{"formula": "MoC (molybdenum monocarbide)", "sg": "#187", "case": "Cd dissolved, element-rich limits at μ_i = μ_i(pure element) or where a vacancy formation energy reaches zero, other compounds neglected", "xc": "optB86b-vdW on r2SCAN geometries", "remark": "the same calculation in r2SCAN missed its lab check; this route is in doubt", "equilibrium activation energy for diffusion by the C vacancy mechanism, relative to its most stable site (Mo-rich limit) [eV]": 7.18, "equilibrium activation energy for diffusion by the C vacancy mechanism, relative to its most stable site (C-rich limit) [eV]": 8.53}
{"formula": "TiC (titanium carbide)", "sg": "#225", "case": "Ga dissolved, element-rich limits at μ_i = μ_i(pure element) or where a vacancy formation energy reaches zero, other compounds neglected", "xc": "PBEsol on r2SCAN geometries", "remark": "the same calculation in r2SCAN missed its lab check", "equilibrium activation energy for diffusion by the C vacancy mechanism, relative to its most stable site (Ti-rich limit) [eV]": 2.59, "equilibrium activation energy for diffusion by the C vacancy mechanism, relative to its most stable site (C-rich limit) [eV]": 3.26}